Simulation summary

When a near-interface Si dangling bond with three N back-bonds at Si₃N₄ on both polar faces of Al₀.₂₅Ga₀.₇₅N (1.0 Å into the amorphous Si3N4 from interface 2, the N face, (000-1), of Al0.25Ga0.75N against Si3N4, total charge 0, reaction: Si• + H2 → Si-H + H) is calculated with HISS (remark: one path at one site in one model; not checked against measurements), the EIS relative to neutral DB + H₂(g) is 0.13 eV, the ETS relative to neutral DB + H₂(g) is 0.71 eV and the ΔE of reaction, isolated reactants to isolated products is 0.50 eV. When a C dangling bond (backed by three Si) near the interface of SiO2 on the polar faces of 4H-SiC (model 4) (0.8 Å into the 4H-SiC from interface 2, the C face, (000-1), of 4H-SiC against SiO2, total charge 0, reaction: C• + H2 → C-H + H) is calculated with DFT-HSE06 (remark: one path at one site in one model; this method missed its lab check), the EIS relative to neutral DB + H₂(g) is 0.70 eV, the ETS relative to neutral DB + H₂(g) is 0.80 eV and the ΔE of reaction, isolated reactants to isolated products is 0.16 eV. We ran LC-ωPBE on a Ge dangling bond (backed by three O) near the interface of nitrided GeO2 on Ge(001) (5.1 Å into the amorphous GeO2 from interface 1, total charge 0, reaction: Ge• + H2 → Ge-H + H) (remark: one path at one site in one model; not checked against measurements) and found that its EIS relative to neutral DB + H₂(g) is 0.11 eV and its ΔE of reaction, isolated reactants to isolated products is 0.82 eV. When a Ge dangling bond with mixed back-bonding (two Si, one Ge) near SiO₂-covered relaxed Si₀.₇₅Ge₀.₂₅(001) (1.4 Å into the Si0.75Ge0.25 from interface 1, total charge 0, reaction: Ge• + H2 → Ge-H + H) is calculated with RPBE (remark: one path at one site in one model; the released atom ends up bonded, not free; the reactants have a lower arrangement; the same calculation in HSE06 missed its lab check), the EIS relative to neutral DB + H₂(g) is 0.65 eV. When the Si dangling bond with one Ge, one O and one Si neighbour near the interface of HfO₂/SiO₂ on (001)-oriented Si₀.₅Ge₀.₅ strained to Si (0.4 Å into the Si0.5Ge0.5 from interface 4, the lower (001) face of Si0.5Ge0.5 against SiO2, total charge 0, reaction: Si• + H2 → Si-H + H) is calculated with LC-ωPBE (remark: one path at one site in one model; the released atom ends up bonded, not free; the same calculation in HSE06 missed its lab check), the EIS relative to neutral DB + H₂(g) is -0.11 eV, the ETS relative to neutral DB + H₂(g) is 0.87 eV and the ΔE of reaction, isolated reactants to isolated products is 0.77 eV. When a Si dangling bond (backed by three Si, a model of the Pb1 centre) near the interface of SiO₂ on Si(001) (0.6 Å into the Si from interface 2, total charge 0, reaction: Si• + H2 → Si-H + H) is calculated with DFT-HSE06 (remark: one path at one site in one model; this method missed its lab check), the EIS relative to neutral DB + H₂(g) is 0.16 eV, the ETS relative to neutral DB + H₂(g) is 1.19 eV and the ΔE of reaction, isolated reactants to isolated products is 1.05 eV. We ran RPBE on a threefold-coordinated Ga atom with one dangling bond and three N neighbours, near the interface between HfO₂ and GaN(0001) (0.7 Å into the GaN from interface 1, the Ga face, (0001), of GaN against HfO2, total charge 0, reaction: Ga• + H2 → Ga-H + H) (remark: one path at one site in one model; the released atom ends up bonded, not free; not checked against measurements) and found that its EIS relative to neutral DB + H₂(g) is 0.58 eV and its ΔE of reaction, isolated reactants to isolated products is 1.33 eV. We ran HISS on an N-Ga3 dangling bond near the polar GaN/Si₃N₄ interfaces (0.9 Å into the GaN from interface 2, the N face, (000-1), of GaN against Si3N4, total charge 0, reaction: N• + H2 → N-H + H) (remark: one path at one site in one model; the released atom ends up bonded, not free; an end point may not be fully relaxed; not checked against measurements) and found that its EIS relative to neutral DB + H₂(g) is 0.12 eV and its ΔE of reaction, isolated reactants to isolated products is -0.41 eV. When a near-interface Si dangling bond backed by three O, SiO₂ on Si₀.₅Ge₀.₅(001) strained to Si (3.6 Å into the amorphous SiO2 from interface 2, total charge 0, reaction: Si• + H2 → Si-H + H) is calculated with DFT-HSE06 (remark: one path at one site in one model; this method missed its lab check), the EIS relative to neutral DB + H₂(g) is 0.02 eV, the ETS relative to neutral DB + H₂(g) is 0.48 eV, the energy change from the isolated neutral dangling bond and gaseous H₂ to the final state is 0.32 eV and the ΔE of reaction, isolated reactants to isolated products is 0.30 eV. When a Si dangling bond (backed by three Si, a centre of the Pb family) near the interface of (110)-oriented Si with a HfO₂/SiO₂ stack on top (0.7 Å into the Si from interface 1, the upper (110) face of Si against SiO2, total charge 0, reaction: Si• + H2 → Si-H + H) is calculated with RPBE (remark: one path at one site in one model; the same calculation in HSE06 missed its lab check), the EIS relative to neutral DB + H₂(g) is 0.47 eV and the ΔE of reaction, isolated reactants to isolated products is 1.35 eV. When Ge dangling bond with two Ge and one O back bonds near the Ge(001)/SiO₂ interface (0.6 Å into the Ge from interface 1, total charge 0, reaction: Ge• + H2 → Ge-H + H) is calculated with HISS (remark: one path at one site in one model; the released atom ends up bonded, not free; not checked against measurements), the EIS relative to neutral DB + H₂(g) is 0.12 eV, the ETS relative to neutral DB + H₂(g) is 1.15 eV and the ΔE of reaction, isolated reactants to isolated products is 1.28 eV. When a near-interface C dangling bond backed by three Si, Al₂O₃ on 4H-SiC(0001) (0.9 Å into the 4H-SiC from interface 2, the C face, (000-1), of 4H-SiC against Al2O3, total charge 0, reaction: C• + H2 → C-H + H) is calculated with LC-ωPBE (remark: one path at one site in one model; the released atom ends up bonded, not free; the same calculation in HSE06 missed its lab check), the EIS relative to neutral DB + H₂(g) is 0.94 eV, the ETS relative to neutral DB + H₂(g) is 1.03 eV and the ΔE of reaction, isolated reactants to isolated products is 0.16 eV. When an As dangling bond (backed by two Ga) near the interface of Al2O3 on As-terminated GaAs(001) (0.7 Å into the GaAs from interface 1, the upper As-terminated (001) face of GaAs against Al2O3, total charge 0, reaction: As• + H2 → As-H + H) is calculated with LC-ωPBE (remark: one path at one site in one model; the released atom ends up bonded, not free; not checked against measurements), the EIS relative to neutral DB + H₂(g) is 0.14 eV and the ΔE of reaction, isolated reactants to isolated products is 1.47 eV. We ran r2SCAN+rVV10 on a Ge dangling bond (backed by two Ge and one O) near the interface of HfO2 on Ge(001) (0.4 Å into the Ge from interface 2, the lower (001) face of Ge against HfO2, total charge 0, reaction: Ge• + H2 → Ge-H + H) (remark: one path at one site in one model; the released atom ends up bonded, not free; the start is hardly a minimum; not checked against measurements) and found that its EIS relative to neutral DB + H₂(g) is 0.67 eV. We ran r2SCAN+rVV10 on an N-Al2Ga dangling bond near the polar Al₀.₂₅Ga₀.₇₅N/SiO₂ interfaces (0.8 Å into the Al0.25Ga0.75N from interface 2, the N face, (000-1), of Al0.25Ga0.75N against SiO2, total charge 0, reaction: N• + H2 → N-H + H) (remark: one path at one site in one model; not checked against measurements) and found that its EIS relative to neutral DB + H₂(g) is 0.49 eV, its ETS relative to neutral DB + H₂(g) is 0.54 eV, its energy change from the isolated neutral dangling bond and gaseous H₂ to the final state is -0.02 eV and its ΔE of reaction, isolated reactants to isolated products is -0.14 eV. When an N-Ga3 dangling bond near the polar GaN/SiO₂ interfaces (0.8 Å into the GaN from interface 2, the N face, (000-1), of GaN against SiO2, total charge 0, reaction: N• + H2 → N-H + H) is calculated with HISS (remark: one path at one site in one model; not checked against measurements), the EIS relative to neutral DB + H₂(g) is -0.01 eV, the energy change from the isolated neutral dangling bond and gaseous H₂ to the final state is -0.50 eV and the ΔE of reaction, isolated reactants to isolated products is -0.50 eV. We ran LC-ωPBE on a threefold-coordinated In atom (two P neighbors, one O neighbor, one dangling bond) near the HfO₂/In-terminated InP(001) interface (0.9 Å into the InP from interface 2, the lower cation-terminated (001) face of InP against HfO2, total charge 0, reaction: In• + H2 → In-H + H) (remark: one path at one site in one model; the dangling bond's spin starts on another atom; the released atom ends up bonded, not free; not checked against measurements) and found that its EIS relative to neutral DB + H₂(g) is 0.05 eV, its ETS relative to neutral DB + H₂(g) is 2.02 eV, its energy change from the isolated neutral dangling bond and gaseous H₂ to the final state is 0.91 eV and its ΔE of reaction, isolated reactants to isolated products is 1.68 eV. We ran LC-ωPBE on Ge dangling bond with two Ge and one O back bonds near the Ge(001)/Al₂O₃ interface (0.9 Å into the Ge from interface 1, the upper (001) face of Ge against Al2O3, total charge 0, reaction: Ge• + H2 → Ge-H + H) (remark: one path at one site in one model; the released atom ends up bonded, not free; not checked against measurements) and found that its EIS relative to neutral DB + H₂(g) is 0.08 eV, its ETS relative to neutral DB + H₂(g) is 1.16 eV and its ΔE of reaction, isolated reactants to isolated products is 1.21 eV. When an N DB with three Ga back bonds near the Al₂O₃/(0001) GaN interface (1.1 Å into the GaN from interface 2, the N face, (000-1), of GaN against Al2O3, total charge 0, reaction: N• + H2 → N-H + H) is calculated with r2SCAN+rVV10 (remark: one path at one site in one model; the start was held apart, and is no minimum; the released atom ends up bonded, not free; not checked against measurements), the EIS relative to neutral DB + H₂(g) is 0.48 eV.